Calculated properties

Calculations on N_O close to the interface of the a-SiO2/a-InGaZnO4 heterostructure, model no. 2 (distance from interface 1 into the amorphous InGaZnO4: 6.4 Å) with TASK (remark: one site in one model; a metastable level in HSE06; the glass itself may hold the carrier; the same calculation in HSE06 missed its lab check) yield a Fermi level above the amorphous InGaZnO4 VBM at which charge states 0 and -1 have equal formation energy of 0.40 eV.